First-principles data

RPBE run on SmCu₆In₆ in Immm, no. 71 finished: adsorption energy of HCOO calculated with the RPBE functional = -1.98 eV